HISS run on molecular H2 at an interstitial site in a-In-Ga-O (In:Ga atomic ratio 1:2) (remark: a learned potential made the glass; not checked against measurements) finished: standard deviation over sites beside voids of the lowest single-hop barrier (charge 0, from H2 to one H on metal and a hydroxyl) = 0.20 eV, standard deviation over sites beside voids of the lowest single-hop barrier (charge 0, H2 moves to another place) = 0.58 eV